First-principles data

Within LDA, GaMo4S8 (F-43m) is found to have a reflectance at 58.4 nm by TDDFT of 23.5 %, a reflectance at 30.4 nm by TDDFT of 0.64 %, a depth of absorption at 58.4 nm by TDDFT of 9.2 nm and a depth of absorption at 30.4 nm by TDDFT of 16.0 nm. Within r2SCAN, orthorhombic Co6Ge2B (Amm2) is found to have a reflectance at 58.4 nm by TDDFT of 19.5 %, a reflectance at 30.4 nm by TDDFT of 0.86 %, a depth of absorption at 58.4 nm by TDDFT of 8.0 nm and a depth of absorption at 30.4 nm by TDDFT of 18.6 nm. Within r2SCAN, monoclinic Ca3MoO6 (P2_1/c) is found to have a reflectance at 58.4 nm by TDDFT of 5.3 %, a reflectance at 30.4 nm by TDDFT of 2.82 %, a depth of absorption at 58.4 nm by TDDFT of 9.9 nm and a depth of absorption at 30.4 nm by TDDFT of 11.7 nm. Y2Ni3Si5 (Ibam) was studied in r2SCAN, where its reflectance at 58.4 nm by TDDFT equals 6.1 %, its reflectance at 30.4 nm by TDDFT equals 1.32 %, its depth of absorption at 58.4 nm by TDDFT equals 25.0 nm and its depth of absorption at 30.4 nm by TDDFT equals 21.2 nm. Within r2SCAN, trigonal MgW3O9 (P-3m1) is found to have a reflectance at 58.4 nm by TDDFT of 5.43 %, a reflectance at 30.4 nm by TDDFT of 0.28 %, a depth of absorption at 58.4 nm by TDDFT of 10.7 nm and a depth of absorption at 30.4 nm by TDDFT of 23.9 nm. Within r2SCAN, monoclinic GeMoO4 (C2/m) is found to have a reflectance at 58.4 nm by TDDFT of 15.9 %, a reflectance at 30.4 nm by TDDFT of 1.26 %, a depth of absorption at 58.4 nm by TDDFT of 5.8 nm and a depth of absorption at 30.4 nm by TDDFT of 12.0 nm.